According to PET-MAD-S 1.6 (machine-learned potential), CdAg₂SiS₄ [I4̄2m] has a second-order elastic constant C44 of 21.18 GPa, a Hill-averaged Poisson ratio of 0.372, a vL (polycrystal) of 4.271 km/s, a transverse wave speed cT in a polycrystalline solid of 1.930 km/s and a Debye temperature (elastic) of 230.2 K.